Computed values

We ran ωB97M-V/C-PCM//B3LYP-D4 with no outer waters on the ligand substitution [Cu(H2O)4]⁺ + CH3O3S⁻ → [Cu(CH3O3S)(H2O)3] + H2O in aqueous solution (ligand, in any protonation state: methanesulfonate) (remark: the same calculation in ωB97M-V/SMD missed its lab check) and found that its log K for binding at 25 °C is 1.9.

When the reaction [C5H7O2]* + Mo(C6H6)2 → [C5H7O2]Mo(C6H6)* + C6H6 at a full inhibitor layer of acetylacetone (enol) (bound by Hacac → C5H7O2* + ½ H2; 3.4 per nm²) on clean (100)-oriented TiN surface (1.78 nm² supercell) is calculated with r2SCAN+rVV10 (remark: not checked against measurements; a higher saddle may lie on the way; a spectator ligand has slipped on or left its metal; a structure isn't fully relaxed; an unconfirmed saddle), the transition-state level, with the zero of energy at the separated reactants is 3.43 eV.

We ran r2SCAN on HSE06 geometries on interstitial C in monoclinic HfO2 (space group P21/c) (charge +1, spin 1/2, about C1 symmetry, nucleus: O with 1 C at 1.42 Å and 3 Hf at 2.17 to 2.38 Å, 1.42 Å from the atom with the most spin) (remark: in a test radical the isotropic part was over 25% off the all-electron value) and found that its isotropic part of the ¹⁷O hyperfine tensor is -28.1 MHz and its axial component of the ¹⁷O hyperfine tensor, (A∥ − A_iso)/2 is -15.0 MHz.

We ran DFT-r2SCAN on a Ga atom (bonded to 4 O; 3.97 Å from the defect) at an O vacancy (charge 0; the missing O was bonded to 2 In and 1 Ga; nearest metals In at 1.9 Å, In at 1.9 Å, Ga at 3.0 Å, In at 3.1 Å and Ga at 3.5 Å) in amorphous form of InGaZnO4 (remark: such values missed their lab check; a learned potential made the glass; the sign means little, as η is near 1) and found that its gallium-71 quadrupolar coupling C_Q is -14.7 MHz and its quadrupolar asymmetry is 0.99.

When the reaction 1/2 [ScCl3]2(g) + 3 [AlI3]2(g) + 6 H2(g) → Al3Sc(s) + 3 AlClI2(g) + 12 HI(g) is calculated with optB88-vdW//rev-vdW-DF2 (remark: this method missed its lab check, putting depositions too far uphill), the ΔE_rxn (electronic) is 15.28 eV, the ΔG at 200 °C with each gas at 1 bar is 10.75 eV, the ΔG at 300 °C with each gas at 1 bar is 9.92 eV and the ΔG at 400 °C with each gas at 1 bar is 9.10 eV.

We ran LAK on r2SCAN+rVV10 geometries on 2H-WSe2:Nb (P63/mmc, 12.5% W-site substitution, [Nb] = 2.0×10²¹ cm⁻³) (layered bulk crystal, periodic neutral dopants, pristine r2SCAN+rVV10 cell, no SOC) (remark: not checked against measurements; the sampled k-points may miss some valleys) and found that its Fermi energy measured down from the top of the valence band in the dopant-free host with as many holes and a uniform neutralizing background is 0.478 eV.

When shear displacement of 1/3[-1-123] across the (11-22) slip plane in Ti (space group P63/mmc) is calculated with PBEsol on r2SCAN geometries (remark: not checked against measurements), the unstable stacking-fault energy, also relaxed sideways is 830 mJ/m².

We ran RPBE//rev-vdW-DF2 on the reaction Ta((CH3)3CN)(N(CH3)2)2(NH3)* → Ta((CH3)3CN)(N(CH3)2)2(NH2)* + H* on N-terminated ε-TaN(10-11) and found that its activation barrier relative to the adsorbed reactant is 0.93 eV.

We ran HSE06 ΔSCF on r2SCAN+rVV10 geometries on a Cl atom (bonded to Hf; accepting an H bond from O; Cl-Hf 2.37 Å; one of 2 alike) of intact adsorbed HfCl4 on (101) face of alpha-cristobalite SiO2 carrying 4.9 hydroxyls per square nanometre as single silanols (adsorbed at an areal density of 0.61/nm²) (remark: its lab check passed, but had no case like this) and found that its Cl 2p3/2 XPS peak position on a binding-energy scale zeroed at the adsorbate-free surface's vacuum level and calibrated with one measured line is 204.84 eV.

We ran ωB97X-D3(BJ) on gaseous SnBrI2⁻ (singlet, anion of: bromodiiodotin) and found that its ω_1 (harmonic, 6 modes in ascending order) is 49 cm⁻¹, its ω_2 (harmonic, 6 modes in ascending order) is 56 cm⁻¹, its ω_3 (harmonic, 6 modes in ascending order) is 71 cm⁻¹, its ω_4 (harmonic, 6 modes in ascending order) is 174 cm⁻¹, its ω_5 (harmonic, 6 modes in ascending order) is 180 cm⁻¹ and its ω_6 (harmonic, 6 modes in ascending order) is 214 cm⁻¹.

When an O atom (in C5H9O2; bonded to H and C; donating an H bond to O) of reacted acetylacetone (enol) (turned into C5H9O2 (with H from the slab, on Si)) on Si(111), with one H on each top Si atom (coverage 0.87 per nm²) is calculated with PBEsol ΔSCF on r2SCAN+rVV10 geometries (remark: not checked against measurements; other products may be lower), the core-level O 1s binding-energy shift (relative to O bonded to H and C in gaseous Hacac) is -1.35 eV.

We ran DFT-r2SCAN on nitrogen substituting for oxygen in amorphous gallium zinc oxide with Ga:Zn = 2:1 (on a host O site, original nearest neighbours Ga (1.82 Å), Ga (1.84 Å) and Zn (1.95 Å)) (remark: a learned potential made the glass; not checked against measurements, and a related check on crystals missed; one site in one model) and found that its reaction energy for filling the oxygen vacancy with ½N2 (charge state 0 → -1, Fermi level at the CBM, negative if favorable) is -0.10 eV and its reaction energy for filling the oxygen vacancy with ½N2 (charge state +2 → -1, Fermi level at the CBM, negative if favorable) is -0.79 eV.

When adsorbed AlF2I on Al/Ir-terminated IrAl(110) is calculated with detailed balance with unit sticking on rev-vdW-DF2 (remark: this method missed its lab check on binding energies; a pose with a barely broken bond is lower; some starts fell apart, so it may be short-lived), the log10 of the desorption rate constant in s⁻¹ at 200 °C is -9.8, the log10 of the desorption rate constant in s⁻¹ at 300 °C is -5.1 and the log10 of the desorption rate constant in s⁻¹ at 400 °C is -1.9.

We ran scalar-relativistic r2SCAN on a free pair of neutral chromium and iridium atoms (state: lowest found, energy reference: free atoms) (remark: not checked against measurements; lacks spin-orbit coupling, which matters here) and found that its two-body interaction energy at 1 Å separation is 135.5 eV, its two-body interaction energy at 1.1 Å separation is 80.17 eV, its two-body interaction energy at 1.2 Å separation is 46.34 eV, its two-body interaction energy at 1.3 Å separation is 25.79 eV, its two-body interaction energy at 1.4 Å separation is 13.49 eV and its two-body interaction energy at 1.5 Å separation is 6.230 eV.

When the gas-phase dissociation InCl(OH)2⁺ → In(OH)2⁺ + Cl is calculated with ωB97M-V//ωB97X-D3(BJ) (remark: not checked against measurements), the E_diss at 0 K is 1.04 eV.

When gaseous CH2C(NH2)NH2 (p = 10 Pa, p(N2) = 100 Pa) is calculated with unimolecular rate theory on r2SCAN-D4//PBE0-D3(BJ) (remark: the same calculation in ωB97M-V missed its lab check on main-group rates; faster routes may be missing), the log10 of the upper limit to the total single-step unimolecular decomposition rate in s⁻¹ at 100 °C is -30.1, the log10 of the upper limit to the total single-step unimolecular decomposition rate in s⁻¹ at 200 °C is -20.1, the log10 of the upper limit to the total single-step unimolecular decomposition rate in s⁻¹ at 300 °C is -13.6, the log10 of the upper limit to the total single-step unimolecular decomposition rate in s⁻¹ at 400 °C is -9.0 and the lower bound on decomposition temperature T_dec, defined by a total one-step unimolecular rate of 0.01 s⁻¹ is 645 °C.

We ran LAK on r2SCAN geometries on an O atom (neighbours Zn at 1.96 Å (which has 4 O), Zn at 1.99 Å (4 O), In at 2.05 Å (5 O); 3.53 Å from the defect) at an O vacancy (charge 0; the missing O was bonded to 2 In and 1 Ga; nearest metals Ga at 1.5 Å, In at 1.8 Å, Zn at 3.2 Å, In at 3.3 Å and Zn at 3.4 Å) in a-In–Ga–Zn–O with cation ratio In:Ga:Zn = 5:1:6 (remark: such values missed their lab check; a learned potential made the glass; includes a lasting rearrangement of the glass; the sign means little, as η is near 1) and found that its ¹⁷O QCC (C_Q) is -3.59 MHz and its quadrupolar asymmetry is 0.97.

When Al-doped m-HfO2 (P21/c, 6.25% cation substitution, 1.56% of O sites vacant for charge compensation, dopants filling successive cation planes normal to the polar-phase c axis) (Hf30Al2O63 supercell, zero stress) is calculated with DFT-PBEsol (remark: not checked against measurements), the average high-frequency dielectric constant ε∞ is 4.84.

When polar orthorhombic (Pca21) Hf0.5Zr0.5O2 with Ba on 6.25% of the cation sites and Ta on 12.5% of the cation sites (stress-free, one quasi-random Hf13Zr13Ta4Ba2O64 cell) is calculated with DFT-r2SCAN (remark: not checked against measurements), the a-axis lattice constant is 5.308 Å, the lattice parameter b is 5.093 Å and the c-axis lattice parameter is 5.104 Å.

We ran RPBE//rev-vdW-DF2 on the reaction Mo(N(CH3)2)4* + H* → Mo(N(CH3)2)3* + HN(CH3)2* on Si-terminated Mo3Si(110) (remark: an adsorbed state has a lower form, perhaps behind a barrier; the program warned about an electronic state; only an estimate, as no saddle converged) and found that its activation barrier from reactants adsorbed at infinite separation is 1.56 eV.

We ran LAK on r2SCAN geometries on an O atom (bonded to 3 Ga; 2.66 Å from the defect) at an O vacancy holding one H (charge +1; as H on metal; the missing O was bonded to 4 Ga; nearest metals Ga at 1.8 Å, Ga at 2.1 Å, Ga at 2.2 Å, Ga at 2.3 Å and Ga at 3.4 Å) in amorphous form of Ga2O3 (remark: such values missed their lab check; a learned potential made the glass) and found that its ¹⁷O QCC (C_Q) is 5.12 MHz.

We ran DD-PBE0 on r2SCAN geometries on a single interstitial Al atom in a-MgSiO3 (charge state 0, averaged over the lowest-energy site in each cell) (remark: not checked against measurements; a learned potential made the glass; charge or spin leaves the guest in some cells; an electronic state is unsure; the glass settled further in some cells) and found that its solution energy with a gas-phase Al atom as reference is -2.13 eV.

When the etch step (*N)2(*NH)SiF + HF(g) + HF(g) → (*N)2SiF2···*NH2 + HF(g) (HF adding across the Si-N back bond (to *NH), with a second HF as the proton's relay) on (0001)-oriented β-Si3N4 capped with F and NH at respective areal densities of 6.0 and 6.0 per nm² (1.50 nm² surface cell) is calculated with HSE06-D3(BJ)//r2SCAN+rVV10 with a ωB97M-V cluster correction (remark: r2SCAN+rVV10 missed its lab check on barriers; a lower path may exist), the ΔE‡ relative to the adsorbed reactants is 1.15 eV, the transition-state energy minus the sum of the isolated reactant energies is 0.49 eV and the backward activation energy Ea,b (adsorbed products as reference) is 0.55 eV.

We ran DFT-r2SCAN on interstitial H in amorphous In-Zn oxide (In:Zn = 1:2) (156-atom sample no. 1, Fermi level at the conduction band minimum, against ½H2) (remark: a learned potential made the glass; the activation energy is too high, to judge by measurements) and found that its E_form,min + E_mig (long-range), charge +1 is -0.12 eV.

When H2 adsorbed on a full inhibitor layer of hexamethyldisilazane (bound by SiMe3(NHSiMe3) + H* → SiC3H9* + SiC3H11N; 2.7 per nm²) on amorphous Al2O3 with 7.2 OH/nm² (1.11 nm² supercell) is calculated with transition-state theory on HSE06-D3(BJ)//r2SCAN+rVV10 (remark: r2SCAN+rVV10 missed its lab check on layers' densities and losses; one patch of a glass that a learned potential made; the slab has a lower form), the log10 of the first-order rate constant for molecular desorption in s⁻¹ at 450 °C is 13.1.

We ran RPBE//r2SCAN+rVV10 on the etch step (*Si)2(*SiH)GeH + H2O(g) → (*Si)(*SiH)GeH(OH) + *SiH (H2O breaking the Ge-Si back bond) on Si0.5Ge0.5(100)(2×1) with one H per dimer atom (1.22 nm² cell, Ge site starting with one 1.54 Å bond to H and 2.40, 2.41 and 2.44 Å bonds to Si) (remark: r2SCAN+rVV10 missed its lab check on barriers; one random arrangement of the alloy) and found that its intrinsic barrier from the adsorbed state is 1.79 eV, its relative energy of the transition state, with the separated reactants as zero is 1.91 eV, its reverse activation barrier, Ea,rev is 0.92 eV and its effective activation energy Ea,eff (largest uphill climb from any state to a later one) is 1.91 eV.

When the elementary step *Si2H6 → *SiH3SiH2 + *H on Si-terminated C54-TiSi2(111) in the presence of 3.7 preadsorbed N(CH3)2 per nm² (surface cell area 1.36 nm²) is calculated with harmonic transition-state theory on r2SCAN+rVV10//rev-vdW-DF2 (remark: the same calculation in rev-vdW-DF2 missed its lab check on clean surfaces' barriers; an adsorbed state may be short-lived; it may split as it lands; the layer rearranges into a higher form than its reference, and a lower one may exist; the barrier may be far too high, as the top wasn't joined to the reactant; no saddle, as the path falls straight to the products), the log10 of the forward rate coefficient in s⁻¹ at 200 °C is 2.2, the log10 of the forward rate coefficient in s⁻¹ at 300 °C is 3.5 and the log10 of the forward rate coefficient in s⁻¹ at 400 °C is 4.5.

We ran RPBE//rev-vdW-DF2 on OC(O)C(O)O adsorbed on Cu(111) (remark: the same calculation in rev-vdW-DF2 missed its lab check) and found that its formation energy relative to H2O(g), CH4(g) and H2(g) is 6.13 eV.

When the aqueous cleavage of the Si-O bond of SiF3-OH by OH⁻ (1 M etchant, 3 more waters treated explicitly, associative channel) is calculated with ωB97M-V/SMD//B3LYP-D4 (remark: this method missed its lab check; the change with temperature is unreliable), the Gibbs energy of activation at 80 °C taken as the largest increase from the reactants or any preceding minimum is 69.0 kJ mol⁻¹ and the log₁₀(k_TST/s⁻¹) per bond (80 °C, [etchant] = 1 M) is 2.7.

When the (110) surface of CoSi2 (space group Fm-3m) is calculated with r2SCAN+rVV10//rev-vdW-DF2 (remark: not checked against measurements), the work function is 5.06 eV. As measured, CoSi2 (Fm-3m) has a work function of 4.4 eV (approximate mid-value of reported values).

We ran r2SCAN-D4/SMD//B3LYP-D4 on the cleavage of the Si–Si bond in the Si cluster model SiH(OH)2-SiH3 by HF in water (1 M etchant, 3 more waters treated explicitly, associative channel) (remark: this method missed its lab check; the change with temperature is unreliable) and found that its log₁₀(k_TST/s⁻¹) per bond (80 °C, [etchant] = 1 M) is 2.0.

When a Zn atom (bonded to 4 O; 2.88 Å from the defect) at interstitial H (charge +1; as a hydroxyl; nearest metals In at 2.6 Å, In at 2.7 Å, In at 2.7 Å, Zn at 2.9 Å and Ga at 3.0 Å) in a-In–Ga–Zn–O with cation ratio In:Ga:Zn = 3:1:2 is calculated with DFT-r2SCAN (remark: such values missed their lab check; a learned potential made the glass; the structure isn't a minimum in HSE06), the zinc-67 quadrupolar coupling C_Q is 22.1 MHz and the quadrupolar asymmetry is 0.70.